Calculations on MgLa2SiS6 in R-3, rhombohedral with GAM yield a second-order elastic constant C13 of 29.88 GPa, a second-order elastic constant C33 of 95.56 GPa, a second-order elastic constant C44 of 11.35 GPa, a νH of 0.363, a polycrystalline longitudinal sound velocity of 4.404 km/s and a polycrystalline transverse sound velocity of 2.043 km/s.
With PET-OMat-S (machine-learned potential), we obtain for HfSi3C4 in Amm2, orthorhombic (Pm order) a volume per atom of 11.9 Å³/atom.
With r2SCAN, we obtain for NiWSe4 in P2/c, monoclinic a D(E) averaged from about 0.4 eV below to about 0.4 eV above EF of 0.625 states/eV per atom.
Calculations on USn in R-3m, rhombohedral (+2.4% uniaxial strain along [0001], other dimensions held) with HSE06 (remark: doubtful: it relaxed to a cell whose proportions differ from the given one's by over 8%) yield a calculated electronic band gap of 0.00 eV.
With PET-OMat-S (machine-learned potential), we obtain for In5Ga2As2Sb5 in R3m, rhombohedral a second-order elastic constant C44 of 18.27 GPa, a νH of 0.283, a hardness (Vickers, empirical estimate) of 3.111 GPa, a polycrystalline longitudinal sound velocity of 3.572 km/s, a polycrystalline transverse sound velocity of 1.965 km/s and a θD^el of 203.8 K.
With BEEF-vdW, we obtain for NiCu6Al7 in P2/m a formation energy from the elements of -0.23 eV per atom.
Calculations on chalcopyrite ZnSiP2 in I-42d (-2.4% biaxial strain in the (110) plane, other dimensions held) with GW (G0W0@r²SCAN) yield a calculated electronic band gap of 1.81 eV. Experimentally, unstrained ZnSiP2 (chalcopyrite, I-42d) has a band gap of 2.1 eV.
Calculations on KRb5Cu2Br4 in C2/m, monoclinic with r2SCAN (remark: doubtful) yield a reciprocal of the direction-averaged inverse hole effective mass of 2.035 m_e.
Calculations on bismuth monotelluride in Fm-3m, cubic (-1.5% biaxial strain in the (001) plane) with OFR2 yield a D(E) averaged from about 0.2 eV below to about 0.2 eV above EF of 0.759 states/eV per atom, a Fermi velocity averaged over the Fermi surface of 11.80 10⁵ m/s, an E(ε) − E(0) of 6.964 meV atom⁻¹ and an avg. in-plane stress (+ = tension) of -2.287 GPa.
Calculations on Pd3AuSn6 in R-3m, rhombohedral with vdW-DF-C09 (remark: doubtful: it includes the strain energy of another functional's geometry) yield a formation energy from the elements of -0.36 eV per atom.
Calculations on Rb2Sn2PBi in P3m1, trigonal with SevenNet-l3i5 (machine-learned potential) yield a formation energy from the elements of -0.31 eV per atom.
With PBEsol, we obtain for Mn4SSe3 in Amm2, orthorhombic (remark: not the ground state) a formation energy from the elements of -0.22 eV per atom.
With rev-vdW-DF2, we obtain for TiIr4Ge3 in I4/mmm, tetragonal a volume per atom of 15.0 Å³/atom.
Calculations on CoAsO4 in Pnc2, orthorhombic with evGW0@PBEsol yield a calculated electronic band gap of 1.97 eV.
With LDA, we obtain for LaNiGa3 in I4mm, tetragonal (+1.5% uniaxial strain along [001]) a D(E) averaged from about 0.2 eV below to about 0.2 eV above EF of 0.514 states/eV per atom.
Calculations on V3CrC4 in P4/mmm, tetragonal with HSEsol yield a calculated electronic band gap of 0.00 eV.
Calculations on trichloroborane in P63/m, hexagonal (at 8 GPa) with HSE06+D3 yield a volume per atom of 18.4 Å³/atom.
Calculations on C8H8O2Se2 in P-1, triclinic (on the lattice of C8H8O2S2) with r²SCAN+D3(BJ) yield a calculated minimum vertical band gap of 1.159 eV.
Calculations on AlB5N5Sb in P-6m2, hexagonal with r²SCAN+rVV10 yield a volume per atom of 13.8 Å³/atom.
With r2SCAN, we obtain for Ge5Si3C6 in Cm (-2% biaxial strain in the (001) plane) (remark: doubtful: two programs disagree under PBEsol) an E(ε) − E(0) of 9.962 meV atom⁻¹.
With HSE06, we obtain for CaPdMg6 in P4/mmm, tetragonal (remark: doubtful: it includes the strain energy of another functional's geometry) a formation energy from the elements of -0.15 eV per atom.
Calculations on BaCa2CdSi2O8 in P-3m1, trigonal with SCAN yield a calculated electronic band gap of 4.67 eV.
Calculations on C12F8N4S2 in C2/m, monoclinic with HISS+SOC yield a calculated minimum vertical band gap of 1.720 eV.
Calculations on SrPdNiAl5 in Imm2, orthorhombic with HLE17 yield a D(E) averaged from about 0.2 eV below to about 0.2 eV above EF of 0.326 states/eV per atom.